Simulation summary

At the ωB97M-V/SMD//B3LYP-D4 level, the aqueous cleavage of the Si-Sb bond of Si(OH)3-SbH2 (a cluster model of antimony-doped silicon) by water (in neat water with 3 additional explicit waters, associative route) (remark: this method missed its lab check) shows a Gibbs energy of the reactant complex relative to the separated reactants (25 °C) of 11.8 kJ/mol, a Gibbs energy of the first transition state relative to the separated reactants (Si-O forms, 25 °C) of 55.4 kJ/mol, a Gibbs energy of the first intermediate relative to the separated reactants (adduct, 25 °C) of 55.4 kJ/mol, a Gibbs energy of the second transition state relative to the separated reactants (Si-Sb breaks and H transfer, 25 °C) of 60.5 kJ/mol, a Gibbs energy of the second intermediate relative to the separated reactants (with the bond broken and a new group on the center, 25 °C) of 31.1 kJ/mol and a Gibbs energy of the third transition state relative to the separated reactants (H transfer, 25 °C) of 31.3 kJ/mol.
According to r2SCAN meta-GGA, Na_Zn in ordered Mg₀.₂₅Zn₀.₇₅Se in P4̄3m (atomically ordered alloy) has a distance from the Na atom to its nearest neighbour, Se (charge 0) of 2.68 Å and a displacement of the Na atom from the lattice site (charge 0) of 0.12 Å.
At the HSE06 hybrid DFT level, Cᵢ in zinc-blende boron phosphide in F4̄3m (neutral charge state) (remark: from a small supercell, whose images affect the defect strongly) shows a distance from C to B (the nearest B) of 1.44 Å, a stretching force constant between C and B (the nearest B) of 33.9 eV/Å², a distance from C to P (the 2 nearest P) of 1.70 Å and a stretching force constant between C and P (the 2 nearest P) of 22.4 eV/Å².
At the HSE06 on r²SCAN+rVV10 geometries level, Hf₀.₇₅Zr₀.₂₅O₂:Ca (Pca2₁, 3.12% cation-site substitution, 1.56% of O sites vacant for charge balance) (stress-free, one Hf₂₃Zr₈CaO₆₃ SQS, homogeneous ferroelectric reversal along the tetragonal-mediated path) shows a theoretical band gap (at the transition state) of 5.5 eV.